When orthorhombic Mo3ReS8 in Pmm2 (+0.8% (010) biaxial strain) is calculated with rev-vdW-DF2, the mean atomic volume is 18.0 Å3/atom.

When orthorhombic SrNbO3 in Imma is calculated with SevenNet-l3i5 (machine-learned potential), the ΔE relative to Pm-3m is -4.27 meV/atom.

We ran RPBE on rhombohedral ordered PbS0.6Se0.4 in R-3m (+1.5% (0001) biaxial strain) and found that its mean atomic volume is 29.5 Å3/atom.

When monoclinic SnGeSb4S8 in Cm is calculated with GGA-PBE, the mean atomic volume is 26.3 Å3/atom.

We ran AM05+SOC on tetragonal Sb2S2Te in I4/mmm (remark: doubtful) and found that its density of states within about 0.2 eV of the Fermi energy is 0.154 states/eV per atom.

When orthorhombic TiSiO4 in Cmmm (-0.5% (001) biaxial strain) is calculated with GGA-PBE, the mean atomic volume is 9.3 Å3/atom.

When tetragonal KLaRu2O6 in P4/mmm (+4.5% [100]/[001] shear strain) is calculated with GGA-PBE (remark: doubtful), the net spin moment is 0.10 Bohr magnetons per atom.

We ran SevenNet-0 (machine-learned potential) on Li2Zn2NP in R3m and found that its c44 is 40.90 GPa.

When Sc2InN3 in P-3m1 (+2% biaxial strain in the (0001) plane) is calculated with GW (G₀W₀@PBE), the theoretical minimum vertical band gap is 3.283 eV.

We ran GGA-PBE on monoclinic TiNbGe2Si2 in C2 and found that its density of states within about 0.2 eV of the Fermi energy is 0.274 states/eV per atom.

We ran LDA on hexagonal GeC in P6_3/mmc and found that its mean atomic volume is 18.1 Å3/atom.

We ran GGA-PBE on orthorhombic NaLuTi2O6 in Amm2 (under an applied pressure of 7.5 GPa) and found that its theoretical minimum vertical band gap is 2.909 eV.

We ran GGA-PBE on Al6NP3Sb2 in P3m1 (at 1.5 GPa) and found that its density of states within about 0.4 eV of the Fermi energy is 0.101 states/eV per atom.

We ran GGA-PBEsol on hcp Mg in P6_3/mmc and found that its lowest ω_opt(Γ) (< 0 if imaginary) is 127.6 1/cm.

When trigonal Ga3P2As in P3m1 (+1.6% (0001) biaxial strain) is calculated with PBE+D3, the directionally averaged hole effective mass (harmonic mean) is 0.203 m₀.

When trigonal SbPS4 in P3m1 is calculated with SCAN, the density of states within about 0.2 eV of the Fermi energy is 0.481 states/eV per atom.